We ran HSE06 on Hg_Ge in diamond-cubic germanium [Fd-3m] (lowest-energy configuration for each charge state) (remark: the spin is unsure; a charge isn't stable at this strain) and found that its change in formation energy at +2% biaxial strain in the (001) plane in the most favourable orientation (charge 0) is -201 meV.